Simulation summary

With HSE06, we obtain for Ag2CdSiSeTe3 [Cm] (-3.6% biaxial strain in the (100) plane, other dimensions held) an avg. NN distance rNN of 2.488 Å, a min. Si–1NN distance of 2.266 Å and a maximum distance from Si to its first-shell neighbors of 2.514 Å.

Calculations on NbTe2Br2 [#2] (+4.5% biaxial strain in (001), no Poisson relaxation) with r²SCAN+D3(BJ) yield an avg. NN distance rNN of 2.780 Å, a min. Br–1NN distance of 2.867 Å and a maximum distance from Br to its first-shell neighbors of 2.897 Å.

With r2SCAN, we obtain for Al2GaAs3 [#157] (cell parameters taken from GaAl2P3) an avg. NN distance rNN of 2.367 Å and a mean bond length between the As site and its 4 nearest neighbours of 2.369 Å.

With HSE06+D3, we obtain for AlInTe3 [#11] (under +2.4% shear between [010] and [001]) an avg. NN distance rNN of 2.687 Å, a min. Al–1NN distance of 2.542 Å and a maximum distance from Al to its first-shell neighbors of 2.677 Å.

With r2SCAN, we obtain for Ag4SiGeSe6 [Cm] (on the lattice of Ag4SiGeS6) an avg. NN distance rNN of 2.343 Å and an average distance from the Se site to its first coordination shell of 2.380 Å.

With PBEsol, we obtain for Ga2AlAu3O6 [#12] (cell parameters taken from Ag3AlGa2O6) an avg. NN distance rNN of 1.975 Å and a mean bond length between the Au site and its 2 nearest neighbours of 2.089 Å.

Calculations on rutile SnO2 [#136] (under +1.2% shear between [001] and [110]) with HSE06 yield an avg. NN distance rNN of 2.056 Å, a min. Sn–1NN distance of 2.053 Å and a maximum distance from Sn to its first-shell neighbors of 2.067 Å.

Calculations on CdBeGe2As4 [#82] (cell parameters taken from BeCdSi2As4) with r2SCAN yield an avg. NN distance rNN of 2.333 Å and a mean bond length between the Ge site and its 4 nearest neighbours of 2.415 Å.